At the optB88-vdW level, β-Si₃N₄ in P6₃/m (under 1.5 GPa) (remark: doubtful: it includes the strain energy of another functional's geometry) shows an enthalpy relative to the P31c structure of -4.440 meV/atom.